DFT results

amorphous InGaZnO4, O atom (bonded to 2 In and 1 Ga; 2.85 Å from the defect) at an O vacancy holding two H (charge +2; as one H on metal and a hydroxyl; the missing O was bonded to 1 In, 1 Ga and 1 Zn; nearest metals Ga at 1.8 Å, In at 2.4 Å, Zn at 2.5 Å, Zn at 3.0 Å and Ga at 3.6 Å); DFT (r2SCAN) (remark: not checked against measurements; a learned potential made the glass; without the cell's charged background, about 0.2 eV higher per unit of positive charge; with the core hole its sign may differ); initial-state ΔBE(O 1s) vs. the O mean in the defect-free film: 0.42 eV; initial-state oxygen 1s core-electron binding energy minus that of the same atom without the defect: 0.00 eV
amorphous InGaZnO_x (In/Ga/Zn molar ratio 2/1/1), O atom (neighbours Ga at 1.83 Å (which has 4 O), Zn at 2.01 Å (4 O), In at 2.16 Å (6 O), In at 2.51 Å (6 O); 3.5 Å from the defect) at an O vacancy holding one H (charge -1; as H on metal; the missing O was bonded to 3 In and 1 Zn; nearest metals In at 2.0 Å, In at 2.1 Å, Zn at 2.3 Å, In at 2.5 Å and Zn at 3.3 Å); DFT (r2SCAN) (remark: not checked against measurements; a learned potential made the glass; it may ionize in a larger cell; metals trap two of the electrons, and in HSE06 such forms are almost never as stable as charge +1; includes a lasting rearrangement of the glass; without the cell's charged background, about 0.2 eV higher per unit of positive charge; with the core hole its sign may differ); initial-state ΔBE(O 1s) vs. the O mean in the defect-free film: 0.20 eV; initial-state oxygen 1s core-electron binding energy minus that of the same atom without the defect: -0.53 eV
amorphous InGaZnO_x (In/Ga/Zn molar ratio 4/1/1), O atom (bonded to 2 In and 2 Zn; 3.03 Å from the defect) at an O vacancy (charge 0; the missing O was bonded to 4 In; nearest metals In at 1.7 Å, In at 1.9 Å, In at 2.4 Å, In at 2.7 Å and In at 3.5 Å); DFT (r2SCAN) (remark: not checked against measurements; a learned potential made the glass; with the core hole its sign may differ); initial-state ΔBE(O 1s) vs. the O mean in the defect-free film: 0.25 eV; initial-state oxygen 1s core-electron binding energy minus that of the same atom without the defect: 0.20 eV
amorphous InGaZnO_x (In/Ga/Zn molar ratio 4/2/3), O atom (bonded to 2 In, 1 Ga and 1 Zn; to 1 In, 1 Ga and 1 Zn without the defect; 2.44 Å from the defect) at interstitial H (charge -1; as H on metal; nearest metals In at 1.9 Å, Ga at 2.0 Å, Ga at 2.1 Å, Ga at 2.8 Å and Zn at 3.4 Å); DFT (r2SCAN) (remark: not checked against measurements; a learned potential made the glass; usually not the lowest form at this charge; without the cell's charged background, about 0.2 eV higher per unit of positive charge; with the core hole its sign may differ); initial-state ΔBE(O 1s) vs. the O mean in the defect-free film: 0.10 eV; initial-state oxygen 1s core-electron binding energy minus that of the same atom without the defect: -0.15 eV
amorphous InGaZnO_x (In/Ga/Zn molar ratio 2/1/2), O atom (bonded to 1 In and 2 Zn; 2.69 Å from the defect) at interstitial H (charge -1; as a hydroxyl; nearest metals Zn at 2.6 Å, In at 2.7 Å, In at 2.7 Å, Zn at 2.9 Å and In at 2.9 Å); DFT (r2SCAN) (remark: not checked against measurements; a learned potential made the glass; it may ionize in a larger cell; metals trap two of the electrons, and in HSE06 such forms are almost never as stable as charge +1; without the cell's charged background, about 0.2 eV higher per unit of positive charge; with the core hole its sign may differ); initial-state ΔBE(O 1s) vs. the O mean in the defect-free film: -0.11 eV; initial-state oxygen 1s core-electron binding energy minus that of the same atom without the defect: 0.02 eV
In2O3 in the amorphous state, O atom (bonded to 3 In; 1.64 Å from the defect) at interstitial H (charge +1; as a hydroxyl; nearest metals In at 2.5 Å, In at 2.5 Å, In at 2.7 Å, In at 2.8 Å and In at 2.9 Å); DFT (r2SCAN) (remark: not checked against measurements; a learned potential made the glass; without the cell's charged background, about 0.2 eV higher per unit of positive charge; with the core hole its sign may differ); initial-state ΔBE(O 1s) vs. the O mean in the defect-free film: -0.03 eV; initial-state oxygen 1s core-electron binding energy minus that of the same atom without the defect: 0.42 eV
amorphous indium-gallium oxide (1:1 In:Ga), O atom (neighbours Ga at 1.90 Å (which has 5 O), In at 2.20 Å (5 O), In at 2.23 Å (6 O), In at 2.34 Å (5 O); 3.64 Å from the defect) at an O vacancy holding one H (charge -1; as H on metal; the missing O was bonded to 1 In and 2 Ga; nearest metals Ga at 1.9 Å, Ga at 2.0 Å, In at 2.2 Å, In at 3.1 Å and Ga at 3.2 Å); DFT (r2SCAN) (remark: not checked against measurements; a learned potential made the glass; it may ionize in a larger cell; metals trap two of the electrons, and in HSE06 such forms are almost never as stable as charge +1; without the cell's charged background, about 0.2 eV higher per unit of positive charge; with the core hole its sign may differ); initial-state ΔBE(O 1s) vs. the O mean in the defect-free film: 0.00 eV; initial-state oxygen 1s core-electron binding energy minus that of the same atom without the defect: -0.29 eV
amorphous In-Ga-Zn oxide (In:Ga:Zn = 3:1:1), O atom (bonded to 3 In; 3.24 Å from the defect) at interstitial H (charge +1; as a hydroxyl; nearest metals Ga at 2.6 Å, In at 2.6 Å, In at 2.6 Å, In at 3.0 Å and Zn at 3.2 Å); DFT (r2SCAN) (remark: not checked against measurements; a learned potential made the glass; without the cell's charged background, about 0.2 eV higher per unit of positive charge; with the core hole its sign may differ); initial-state ΔBE(O 1s) vs. the O mean in the defect-free film: -0.37 eV; initial-state oxygen 1s core-electron binding energy minus that of the same atom without the defect: 0.08 eV